CaO₆ReScSr (No. 216), 1/1 superlattice; AM05 (remark: doubtful); net spin moment 0.00 μB/atom
BiFeO₃ (No. 161); revTPSS (remark: not the ground state); net spin moment 0.67 μB/atom; vs measured: BiFeO3 (perovskite): saturation moment per atom 0.01 μB (in a saturating field, 5 K, weak ferromagnetism of canted antiferromagnet, epitaxial film, SQUID magnetometry)